First-principles data

Q: What does rSCAN give for monoclinic Ti4Mg3CaO12 [Pm] (remark: doubtful: it includes the strain energy of another functional's geometry)?
A: The excess enthalpy over a mechanical mixture of Pnma CaTiO3 and Pnma MgTiO3 is 19.49 meV/atom.